First-principles data

| crystal | symmetry | case | method | result |
|---|---|---|---|---|
| Rb₃Mg₂As₂ | #166 | - | a learned potential, on a structure that the potential relaxed and DFT didn't | volume by a learned potential, on a structure that it relaxed and DFT didn't 37.79 Å³ per atom; formation energy by a learned potential, on a structure that it relaxed and DFT didn't -0.541 eV per atom; energy above rivals by a learned potential, on a structure that it relaxed and DFT didn't 148 meV per atom |
| Cu₂Ge₂WSe₄S₄ | #111 | - | DFT-HSE06 | calculated band gap 1.47 eV |
| antimony tritelluride (Sb₂Te₃) | #62 | - | r²SCAN+D4 | net moment 0.00 μB/atom |
| NaLi₄Ti₄Ga₆ | #123 | spin-paired calculation | r²SCAN+rVV10 | density 4.11 g/cm³; cohesive energy 3.40 eV/atom; states at Fermi level 0.426 per eV per atom |